An O atom (bonded to 3 In and 1 Zn; 3.46 Å from the defect) at an O vacancy (charge 0; the missing O was bonded to 1 In and 2 Ga; nearest metals In at 1.5 Å, Ga at 1.7 Å, Ga at 2.8 Å, Zn at 3.2 Å and Zn at 3.3 Å) in a-InGaZnO (In:Ga:Zn = 2:1:1) was studied in HSE06 on r2SCAN geometries (remark: such values missed their lab check; a learned potential made the glass), where its C_Q (e²qQ/h) of ¹⁷O equals 1.13 MHz.
Within ωB97M-V//ωB97X-D3(BJ), the gas-phase abstraction pathway from AlH(CH3)2 + NH2 to Al(CH3)2 + NH3 is found to have an enthalpy change from reactants to products at 298 K of -83.6 kJ mol⁻¹, a reaction Gibbs energy Δ_rG at 100 °C and 1 bar of -80.6 kJ mol⁻¹, a reaction Gibbs energy Δ_rG at 200 °C and 1 bar of -79.6 kJ mol⁻¹, a reaction Gibbs energy Δ_rG at 300 °C and 1 bar of -78.6 kJ mol⁻¹ and a reaction Gibbs energy Δ_rG at 400 °C and 1 bar of -77.4 kJ mol⁻¹.
Au substituting for Si in 4H-SiC (4H structure, defect on Si_h with net charge -1 and 2 unpaired electrons, carrier scattering not included, mean over crystal directions) was studied in r2SCAN + T-matrix and Boltzmann transport (remark: this method missed its lab check on dopants that give free carriers; the defect's scattering is probably a little low; leaves out scattering by the defect's spin or reorientation; rough, as it's largely extrapolated to long waves; the force constants are rough; sensitive to a small gap between the defect's levels), where its 300 K lattice thermal conductivity at a defect density of 1E21 cm-3 equals 20.7 W/(m·K).
Mo(NH)I2* dissociation to MoNI2* and H* on the Mo/N termination of β-Mo2N(001) was studied in harmonic transition-state theory on RPBE//rev-vdW-DF2 (remark: the program warned about an electronic state), where its base-10 logarithm of the forward reaction rate constant in s⁻¹ at 200 °C equals -1.5, its base-10 logarithm of the forward reaction rate constant in s⁻¹ at 300 °C equals 1.0 and its base-10 logarithm of the forward reaction rate constant in s⁻¹ at 400 °C equals 2.8.
Within r2SCAN+rVV10, single K atom on freestanding InSe monolayer with one Se vacancy in the top Se layer (transition state for permeation through the layer) is found to have an atom height above the monolayer mid-plane of -1.85 angstrom, a Bader charge of K of 0.75 e, a μ_K (Hirshfeld) of 0.02 μ_B, a total spin moment of the cell of 1 μ_B, a nearest-neighbour K–Se distance of 2.87 angstrom and a nearest-neighbour K–In distance of 2.98 angstrom.
Within DFT (r2SCAN), the Σ75 (7-51)[11-2] symmetric tilt grain boundary in fcc Al (remark: this method missed its lab check) is found to have a γ_GB of 0.559 J/m2 and an interface excess volume per area of 0.31 angstrom.
the SiH3 adlayer on the Si-terminated (10-11) surface of hexagonal MoSi2 (surface cell area 1.07 nm²) was studied in r2SCAN+rVV10//rev-vdW-DF2 (remark: not checked against measurements; the surface itself rearranges; at best metastable in rev-vdW-DF2), where its average formation energy per adsorbate at a coverage of 7.5 nm⁻², relative to gas-phase SiH4 and H2 equals -0.35 eV and its average formation energy per adsorbate at a coverage of 8.4 nm⁻², relative to gas-phase SiH4 and H2 equals -0.31 eV.
Within r2SCAN+rVV10, SiMe3(OMe) adsorbed on bare NiSi(010), in the setting Pnma, whose b is the shortest axis (molecular adsorption, coverage 0.89 nm⁻²) (remark: the thin slab distorts; the surface is metastable, as it has a lower form) is found to have a net Bader charge of the adsorbate of -0.12 e and an adsorbate-induced work function change of -1.43 eV.
A C atom (in C5H8O2; bonded to 3 H and C; one of 2 alike) of reacted acetylacetone (enol) (turned into C6H11O2 (with CH3 from the slab, on Si)) on amorphous SiO2 with 4.1 Si-CH3 groups/nm² (at a coverage of 0.69/nm²) was studied in PBEsol ΔSCF on r2SCAN+rVV10 geometries (remark: not checked against measurements; one small patch, and a learned potential made the glass; other products may be lower), where its carbon 1s core-electron binding energy shift (ΔCEBE) relative to the C site bonded to 3 H and one C in gaseous H(acac), 1.50 Å from its non-hydrogen neighbor equals -1.07 eV.
the reaction BHF* → BF* + H* on Mo(111) was studied in harmonic transition-state theory on RPBE//rev-vdW-DF2, where its base-10 logarithm of the forward reaction rate constant in s⁻¹ at 200 °C equals 12.5, its base-10 logarithm of the forward reaction rate constant in s⁻¹ at 300 °C equals 12.6, its base-10 logarithm of the forward reaction rate constant in s⁻¹ at 400 °C equals 12.8 and its log10 k_b (s⁻¹ per site, unit coverages) at 300 °C equals 9.0.
The band of the antisymmetric N-H stretch of weakly hydrogen-bonded NH2 bonded to Si (one mode per cell) at the reacting site after the step N-H* + SiMe3(NMe2) → N-SiMe3* + HNMe2 on Si(100)-(2×1):H,NH2 (one of each per dimer, NH2 at the same end of every dimer in a row) (cell area 1.2 nm²) was studied in r2SCAN+rVV10 (remark: the product may have lower forms; rough for a hydrogen-bonded group), where its Morse-corrected vibrational frequency equals 3418 cm-1.
Within B2GP-PLYP-D3(BJ)//ωB97X-D3(BJ), the electron-induced fragmentation of gas-phase AlF into F⁺, a neutral aluminum atom and 2 outgoing electrons (remark: not checked against measurements) is found to have a 0 K thermochemical limit for the reaction of 24.26 eV.